Rb$_{3}$CsP$_{2}$Cl$_{10}$ (Pmm2, #25) | HSE | ΔE$_{f}$: -1.36 eV/atom
GaInZn$_{3}$Se$_{6}$ (R3, #146) | HSE | calculated band gap E$_{g}$: 2.04 eV
niobium monotelluride (NbTe) (P6$_{3}$/mmc, #194), +1% isotropic strain within the (11$\bar{2}$0) plane | GGA-PBEsol | mean atomic volume: 22.9 A^3/atom
H$_{8}$NC$_{3}$Cl (P2$_{1}$/c, #14), +2.4% strain applied along the [010] axis | PBEsol+D3 | calculated band gap E$_{g}$: 5.79 eV
ScBi2Se4 (R-3m) | HSE | electronic DOS in a window of about ±0.2 eV centered on the Fermi energy: 0.380 states/eV per atom
Ga$_{4}$Sc$_{2}$Hf (Immm, #71) | SevenNet-0 (machine-learned potential) | lowest optical-branch frequency at the BZ center (negative for an imaginary mode): 47.21 cm^-1
Zr27O49 (P3m1), -0.8% biaxial strain in the (11-20) plane | HSE | calculated band gap E$_{g}$: 0.47 eV
SnAlLaCa (Amm2, #38) | DFT-LDA | mean atomic volume: 28.4 A^3/atom
Rh$_{5}$Ta (Cmmm, #65) | GGA-PBEsol | electronic DOS in a window of about ±0.2 eV centered on the Fermi energy: 0.806 states/eV per atom | polycrystalline shear modulus in the Voigt-Reuss-Hill approximation: 158.8 GPa | Hill-averaged Young's modulus: 402.2 GPa | ν (Hill average): 0.267 | longitudinal wave velocity of the polycrystalline aggregate: 6.032 km s⁻¹ | polycrystalline shear wave velocity: 3.403 km s⁻¹
IrCoNi4Al6 (I4mm) | GGA-PBEsol | ΔE$_{f}$: -0.69 eV/atom
Co4PtCu (P-6) | EAM (force field) | mean atomic volume: 11.5 A^3/atom
Na6AsPS8 (Pm), +2% uniaxial strain along [001], other dimensions held | GGA-PBEsol | strain energy per atom: 0.649 meV atom⁻¹ | σ (uniaxial, tension positive): 0.647 GPa